* a-HfO2 (6.7 OH/nm²), reaction O-H* + HfCl4 → O-HfCl3* + HCl at a full inhibitor layer of methanethiol (bound by MeSH + OH* → CH3S* + H2O; 3.3 per nm²), cell footprint 1.19 nm², gas pressure set to 10 Pa: transition-state theory on r2SCAN+rVV10 (remark: not checked against measurements; one patch of a glass that a learned potential made; with estimated vibrations) log10 k_des (k_des in s⁻¹) for the gaseous product at 250 °C 10.6, log10 of the reactive uptake coefficient at 250 °C 0.0